DFT (r2SCAN) predicts that an O atom (bonded to 1 In, 1 Ga and 1 Zn at 1.81 to 2.05 Å) in amorphous In-Ga-Zn-O (In:Ga:Zn = 1:4:1) (defect-free, melt-quenched sample 7) (remark: such values missed their lab check; a learned potential made the glass) has a ¹⁷O quadrupole coupling C_Q (eQV_zz/h) of 5.57 MHz and an asymmetry ηQ of the quadrupole coupling tensor of 0.28.

HSE06 on r2SCAN geometries gives an O atom (bonded to 2 Ga and 1 Zn at 1.82 to 2.06 Å) (the lower in coupling of 2 such) in gallium zinc oxide (amorphous, 5 Ga per 1 Zn) (defect-free, melt-quenched sample 4) (remark: such values missed their lab check; a learned potential made the glass) a ¹⁷O quadrupole coupling C_Q (eQV_zz/h) of -3.55 MHz.

DFT (r2SCAN) predicts that an O atom (bonded to 1 In and 2 Zn; 2.86 Å from the defect) at an O vacancy (charge 0; the missing O was bonded to 1 In, 1 Ga and 2 Zn; nearest metals Zn at 1.6 Å, Zn at 1.6 Å, In at 2.0 Å, Ga at 2.3 Å and Zn at 3.3 Å) in amorphous In-Ga-Zn-O (In:Ga:Zn = 2:1:3) (remark: such values missed their lab check; a learned potential made the glass) has a ¹⁷O quadrupole coupling C_Q (eQV_zz/h) of 4.19 MHz and an asymmetry ηQ of the quadrupole coupling tensor of 0.15.

LAK on r2SCAN geometries gives an O atom (bonded to 1 In, 1 Ga and 2 Zn; 2.82 Å from the defect) at an O vacancy holding two H (charge +2; as one H on metal and a hydroxyl; the missing O was bonded to 2 In and 2 Zn; nearest metals Zn at 1.9 Å, In at 2.2 Å, In at 2.5 Å, Zn at 2.6 Å and Ga at 3.3 Å) in amorphous In-Ga-Zn oxide (In:Ga:Zn = 1:1:2) (remark: such values missed their lab check; a learned potential made the glass; the sign means little, as η is near 1) a ¹⁷O quadrupole coupling C_Q (eQV_zz/h) of 1.56 MHz.

DFT (r2SCAN) gives an O atom (bonded to 3 Ga; 3.38 Å from the defect) at an O vacancy (charge +2; the missing O was bonded to 1 In and 2 Ga; nearest metals Ga at 2.0 Å, Ga at 2.3 Å, In at 2.5 Å, Ga at 2.9 Å and Ga at 3.1 Å) in indium gallium oxide (amorphous, 1 In per 2 Ga) (remark: such values missed their lab check; a learned potential made the glass) a ¹⁷O quadrupole coupling C_Q (eQV_zz/h) of 5.45 MHz and an asymmetry ηQ of the quadrupole coupling tensor of 0.27.

DFT (r2SCAN) predicts that an O atom (bonded to 2 In, 1 Ga and 1 Zn at 1.83 to 2.29 Å) in amorphous In-Ga-Zn-O (In:Ga:Zn = 3:2:1) (defect-free, melt-quenched sample 5) (remark: such values missed their lab check; a learned potential made the glass) has a ¹⁷O quadrupole coupling C_Q (eQV_zz/h) of -3.89 MHz and an asymmetry ηQ of the quadrupole coupling tensor of 0.29.

LAK on r2SCAN geometries predicts that an O atom (neighbours Zn at 1.85 Å (which has 3 O), Ga at 1.87 Å (4 O), Ga at 1.91 Å (4 O); 1.99 Å from the defect) at an O vacancy (charge +2; the missing O was bonded to 1 Ga and 2 Zn; nearest metals Zn at 1.8 Å, Ga at 1.9 Å, Zn at 2.2 Å, Ga at 3.1 Å and Zn at 3.4 Å) in gallium zinc oxide (amorphous, 1 Ga per 2 Zn) (remark: such values missed their lab check; a learned potential made the glass; includes a lasting rearrangement of the glass) has a ¹⁷O quadrupole coupling C_Q (eQV_zz/h) of 5.66 MHz and an asymmetry ηQ of the quadrupole coupling tensor of 0.17.

HSE06 on r2SCAN geometries predicts that an O atom (bonded to 3 In and 1 Ga at 1.89 to 2.27 Å) in amorphous In-Ga-Zn-O (In:Ga:Zn = 3:1:1) (defect-free, melt-quenched sample 5) (remark: such values missed their lab check; a learned potential made the glass; the sign means little, as η is near 1) has a ¹⁷O quadrupole coupling C_Q (eQV_zz/h) of 3.32 MHz.

HSE06 on r2SCAN geometries gives an O atom (bonded to 3 In and 2 Zn at 2.06 to 2.31 Å) in indium zinc oxide (amorphous, 1 In per 1 Zn) (defect-free, melt-quenched sample 6) (remark: such values missed their lab check; a learned potential made the glass) a ¹⁷O quadrupole coupling C_Q (eQV_zz/h) of -0.64 MHz.

DFT (r2SCAN) gives an O atom (bonded to 2 Ga and 1 Zn; 3.08 Å from the defect) at interstitial H (charge +1; as a hydroxyl; nearest metals Zn at 2.4 Å, In at 2.5 Å, Zn at 2.6 Å, Ga at 2.8 Å and Zn at 3.5 Å) in amorphous In-Ga-Zn-O (In:Ga:Zn = 1:3:2) (remark: such values missed their lab check; a learned potential made the glass) a ¹⁷O quadrupole coupling C_Q (eQV_zz/h) of -3.02 MHz and an asymmetry ηQ of the quadrupole coupling tensor of 0.76.

HSE06 on r2SCAN geometries predicts that an O atom (bonded to 1 Ga and 2 Zn at 1.82 to 2.00 Å) in gallium zinc oxide (amorphous, 2 Ga per 1 Zn) (defect-free, melt-quenched sample 7) (remark: such values missed their lab check; a learned potential made the glass) has a ¹⁷O quadrupole coupling C_Q (eQV_zz/h) of -3.82 MHz.

DFT (r2SCAN) predicts that an O atom (bonded to 4 Ga; to 3 Ga without the defect; 3.26 Å from the defect) at interstitial H (charge -1; as a hydroxyl; nearest metals Ga at 2.5 Å, Ga at 2.5 Å, Ga at 2.8 Å, Ga at 2.9 Å and Ga at 3.1 Å) in Ga2O3 in the amorphous state (remark: such values missed their lab check; a learned potential made the glass; metals trap two of the electrons) has a ¹⁷O quadrupole coupling C_Q (eQV_zz/h) of 3.97 MHz and an asymmetry ηQ of the quadrupole coupling tensor of 0.70.

DFT (r2SCAN) predicts that an O atom (bonded to 1 In and 2 Ga; 3.34 Å from the defect) at an O vacancy (charge +2; the missing O was bonded to 2 Ga and 1 Zn; nearest metals Zn at 2.2 Å, In at 2.5 Å, Ga at 2.7 Å, Ga at 3.0 Å and Zn at 3.2 Å) in amorphous In-Ga-Zn-O (In:Ga:Zn = 2:3:1) (remark: such values missed their lab check; a learned potential made the glass) has a ¹⁷O quadrupole coupling C_Q (eQV_zz/h) of 4.80 MHz and an asymmetry ηQ of the quadrupole coupling tensor of 0.52.

HSE06 on r2SCAN geometries gives an O atom (bonded to 2 In and 1 Zn; 3.99 Å from the defect) at an O vacancy holding one H (charge -1; as H on metal; the missing O was bonded to 1 In, 1 Ga and 1 Zn; nearest metals Ga at 1.5 Å, Zn at 1.9 Å, In at 2.0 Å, Zn at 3.4 Å and Zn at 3.7 Å) in amorphous In-Ga-Zn-O (In:Ga:Zn = 2:1:2) (remark: such values missed their lab check; a learned potential made the glass; it may ionize in a larger cell; metals trap two of the electrons, and in HSE06 such forms are almost never as stable as charge +1) a ¹⁷O quadrupole coupling C_Q (eQV_zz/h) of 5.17 MHz.

LAK on r2SCAN geometries gives an O atom (neighbours Ga at 1.86 Å (which has 4 O), Ga at 1.92 Å (3 O), In at 2.11 Å (6 O); 3.03 Å from the defect) at an O vacancy with one H 2.7 Å away (charge -1; as H on metal; the missing O was bonded to 1 In, 1 Ga and 1 Zn; the metals nearest to the vacant site are Ga at 1.6 Å, Zn at 1.7 Å, In at 2.3 Å, Zn at 3.2 Å and Zn at 3.7 Å) in amorphous In-Ga-Zn-O (In:Ga:Zn = 5:1:6) (remark: such values missed their lab check; a learned potential made the glass; it may ionize in a larger cell; metals trap two of the electrons, and in HSE06 such forms are almost never as stable as charge +1) a ¹⁷O quadrupole coupling C_Q (eQV_zz/h) of 4.89 MHz and an asymmetry ηQ of the quadrupole coupling tensor of 0.43.

LAK on r2SCAN geometries gives an O atom (bonded to 5 Zn; to 4 Zn without the defect; 3.26 Å from the defect) at an O vacancy (charge 0; the missing O was bonded to 1 Ga and 3 Zn; nearest metals Zn at 1.5 Å, Zn at 1.6 Å, Zn at 1.6 Å, Ga at 2.6 Å and Zn at 3.2 Å) in gallium zinc oxide (amorphous, 1 Ga per 5 Zn) (remark: such values missed their lab check; a learned potential made the glass) a ¹⁷O quadrupole coupling C_Q (eQV_zz/h) of 1.47 MHz.

HSE06 on r2SCAN geometries gives an O atom (bonded to 1 In and 3 Ga at 1.97 to 2.51 Å) in indium gallium oxide (amorphous, 1 In per 1 Ga) (defect-free, melt-quenched sample 8) (remark: such values missed their lab check; a learned potential made the glass) a ¹⁷O quadrupole coupling C_Q (eQV_zz/h) of 4.10 MHz.

HSE06 on r2SCAN geometries predicts that an O atom (bonded to 1 Ga and 3 Zn; 2.52 Å from the defect) at an O vacancy holding one H (charge -1; as H on metal; the missing O was bonded to 1 Ga and 3 Zn; nearest metals Zn at 1.7 Å, Ga at 1.7 Å, Zn at 1.8 Å, Zn at 2.1 Å and Zn at 3.7 Å) in gallium zinc oxide (amorphous, 1 Ga per 1 Zn) (remark: such values missed their lab check; a learned potential made the glass; it may ionize in a larger cell; metals trap two of the electrons; the sign means little, as η is near 1) has a ¹⁷O quadrupole coupling C_Q (eQV_zz/h) of 2.04 MHz.

LAK on r2SCAN geometries predicts that an O atom (bonded to 3 In and 1 Zn; 3.72 Å from the defect) at an O vacancy holding two H (charge +2; as one H on metal and a hydroxyl; the missing O was bonded to 4 In; nearest metals In at 1.9 Å, In at 2.4 Å, In at 2.5 Å, In at 2.9 Å and Zn at 3.5 Å) in indium zinc oxide (amorphous, 2 In per 1 Zn) (remark: such values missed their lab check; a learned potential made the glass) has a ¹⁷O quadrupole coupling C_Q (eQV_zz/h) of 1.86 MHz.

DFT (r2SCAN) predicts that an O atom (bonded to 3 In and 1 Zn at 2.08 to 2.22 Å) in amorphous In-Ga-Zn-O (In:Ga:Zn = 10:1:1) (defect-free, melt-quenched sample 5) (remark: such values missed their lab check; a learned potential made the glass) has a ¹⁷O quadrupole coupling C_Q (eQV_zz/h) of -4.30 MHz and an asymmetry ηQ of the quadrupole coupling tensor of 0.89.

DFT (r2SCAN) predicts that an O atom (bonded to 3 In and 1 Ga at 1.87 to 2.43 Å) in amorphous In-Ga oxide (In:Ga = 2:1) (defect-free, quenched sample 3) (remark: such values missed their lab check; a learned potential made the glass) has a ¹⁷O quadrupole coupling C_Q (eQV_zz/h) of 3.52 MHz and an asymmetry ηQ of the quadrupole coupling tensor of 0.28.

HSE06 on r2SCAN geometries predicts that an O atom (bonded to 3 Ga; 2.34 Å from the defect) at interstitial H (charge -1; as H on metal; nearest metals Ga at 1.6 Å, Ga at 2.1 Å, In at 2.9 Å, Ga at 3.0 Å and Ga at 3.0 Å) in indium gallium oxide (amorphous, 1 In per 5 Ga) (remark: such values missed their lab check; a learned potential made the glass; usually not the lowest form at this charge) has a ¹⁷O quadrupole coupling C_Q (eQV_zz/h) of 5.65 MHz.

HSE06 on r2SCAN geometries predicts that an O atom (bonded to 4 In; to 3 In without the defect; 3.80 Å from the defect) at interstitial H (charge -1; as a hydroxyl; nearest metals In at 2.5 Å, In at 2.5 Å, Zn at 2.5 Å, In at 2.6 Å and In at 2.7 Å) in amorphous In-Ga-Zn-O (In:Ga:Zn = 5:1:3) (remark: such values missed their lab check; a learned potential made the glass; it may ionize in a larger cell; metals trap two of the electrons, and in HSE06 such forms are almost never as stable as charge +1; includes a lasting rearrangement of the glass) has a ¹⁷O quadrupole coupling C_Q (eQV_zz/h) of 4.55 MHz.

LAK on r2SCAN geometries predicts that an O atom (bonded to 2 In and 1 Ga; 2.89 Å from the defect) at an O vacancy holding one H (charge +1; as H on metal; the missing O was bonded to 2 In and 2 Zn; nearest metals Zn at 1.9 Å, In at 2.0 Å, Zn at 2.3 Å, In at 2.4 Å and Ga at 3.4 Å) in amorphous InGaZnO4 (cooled at 3 K/ps) (remark: such values missed their lab check; a learned potential made the glass) has a ¹⁷O quadrupole coupling C_Q (eQV_zz/h) of 3.09 MHz.

HSE06 on r2SCAN geometries gives an O atom (bonded to 2 In, 1 Ga and 1 Zn; 2.99 Å from the defect) at an O vacancy holding one H (charge -1; as H on metal; the missing O was bonded to 1 In and 2 Ga; nearest metals Ga at 1.6 Å, In at 1.7 Å, Ga at 2.1 Å, In at 3.5 Å and In at 3.6 Å) in amorphous In-Ga-Zn-O (In:Ga:Zn = 4:1:1) (remark: such values missed their lab check; a learned potential made the glass; it may ionize in a larger cell; metals trap two of the electrons, and in HSE06 such forms are almost never as stable as charge +1) a ¹⁷O quadrupole coupling C_Q (eQV_zz/h) of 2.77 MHz.

DFT (r2SCAN) gives an O atom (bonded to 1 In and 3 Zn; 2.90 Å from the defect) at an O vacancy holding one H (charge -1; as H on metal; the missing O was bonded to 3 In and 2 Zn; nearest metals In at 1.8 Å, Zn at 2.1 Å, In at 2.3 Å, In at 2.8 Å and Zn at 2.9 Å) in indium zinc oxide (amorphous, 1 In per 2 Zn) (remark: such values missed their lab check; a learned potential made the glass; it may ionize in a larger cell; metals trap two of the electrons, and in HSE06 such forms are almost never as stable as charge +1) a ¹⁷O quadrupole coupling C_Q (eQV_zz/h) of -3.14 MHz and an asymmetry ηQ of the quadrupole coupling tensor of 0.75.

LAK on r2SCAN geometries predicts that an O atom (bonded to 3 In and 1 Zn; 3.81 Å from the defect) at an O vacancy (charge 0; the missing O was bonded to 1 Ga and 3 Zn; nearest metals Zn at 1.5 Å, Ga at 1.6 Å, Zn at 2.0 Å, Zn at 2.7 Å and Zn at 3.5 Å) in amorphous In-Ga-Zn oxide (In:Ga:Zn = 1:3:6) (remark: such values missed their lab check; a learned potential made the glass) has a ¹⁷O quadrupole coupling C_Q (eQV_zz/h) of 4.57 MHz.

HSE06 on r2SCAN geometries gives an O atom (bonded to 4 In; to 3 In without the defect; 3.68 Å from the defect) at an O vacancy with one H 2.8 Å away (charge -1; as H on metal; the missing O was bonded to 3 In; the metals nearest to the vacant site are In at 1.5 Å, In at 1.9 Å, In at 2.3 Å, In at 2.8 Å and In at 3.4 Å) in indium zinc oxide (amorphous, 5 In per 1 Zn) (remark: such values missed their lab check; a learned potential made the glass; metals trap two of the electrons, and in HSE06 such forms are almost never as stable as charge +1) a ¹⁷O quadrupole coupling C_Q (eQV_zz/h) of 4.39 MHz.

HSE06 on r2SCAN geometries gives an O atom (neighbours Zn at 1.86 Å (which has 3 O), Zn at 1.95 Å (4 O), Zn at 2.14 Å (4 O), In at 2.17 Å (5 O); 2.46 Å from the defect) at an O vacancy (charge +2; the missing O was bonded to 1 In and 3 Zn; nearest metals Zn at 2.0 Å, Zn at 2.2 Å, Zn at 2.5 Å, In at 2.6 Å and In at 3.3 Å) in indium zinc oxide (amorphous, 1 In per 5 Zn) (remark: such values missed their lab check; a learned potential made the glass) a ¹⁷O quadrupole coupling C_Q (eQV_zz/h) of 3.16 MHz and an asymmetry ηQ of the quadrupole coupling tensor of 0.35.

HSE06 on r2SCAN geometries predicts that an O atom (bonded to 2 In and 1 Zn at 1.97 to 2.13 Å) in indium zinc oxide (amorphous, 1 In per 3 Zn) (defect-free, melt-quenched sample 6) (remark: such values missed their lab check; a learned potential made the glass) has a ¹⁷O quadrupole coupling C_Q (eQV_zz/h) of 3.04 MHz.

LAK on r2SCAN geometries gives an O atom (bonded to 2 In and 1 Ga; 2.87 Å from the defect) at interstitial H (charge -1; as H on metal; nearest metals Ga at 1.6 Å, In at 2.4 Å, In at 3.1 Å, In at 3.3 Å and Ga at 3.6 Å) in indium gallium oxide (amorphous, 3 In per 1 Ga) (remark: such values missed their lab check; a learned potential made the glass; usually not the lowest form at this charge; includes a lasting rearrangement of the glass) a ¹⁷O quadrupole coupling C_Q (eQV_zz/h) of 3.20 MHz.

DFT (r2SCAN) predicts that an O atom (bonded to 1 In, 1 Ga and 1 Zn; 2.93 Å from the defect) at interstitial H (charge -1; as a hydroxyl; nearest metals Ga at 2.5 Å, Zn at 2.6 Å, Zn at 2.6 Å, Zn at 2.9 Å and Ga at 2.9 Å) in amorphous In-Ga-Zn-O (In:Ga:Zn = 1:1:4) (remark: such values missed their lab check; a learned potential made the glass; it may ionize in a larger cell; metals trap two of the electrons, and in HSE06 such forms are almost never as stable as charge +1) has a ¹⁷O quadrupole coupling C_Q (eQV_zz/h) of 5.41 MHz and an asymmetry ηQ of the quadrupole coupling tensor of 0.35.